Calculated properties

Task: estimate the PET-MAD-S 1.6 (machine-learned potential) result for Si2C3 [R3m] (at 3 GPa).
Answer: volume per atom 9.4 Å3/atom

Task: estimate the DFT (PBEsol) result for ordered KCl0.75Br0.25 [R-3m, no. 166] (+2% biaxial strain in the (0001) plane) (remark: without LO-TO splitting).
Answer: highest Γ-point phonon frequency 180 1/cm

Q: What does PBE0@PBE give for Al5GaP6 [P31m, no. 157]?
A: The computed E_g^dir is 3.603 eV.

Task: estimate the DFT (PBEsol) result for LiAgS2 [Pnnm, no. 58] (+0.75% uniaxial strain along [001]).
Answer: elastic strain energy 0.186 meV atom⁻¹ and applied uniaxial stress (σ > 0 for tension) 0.494 GPa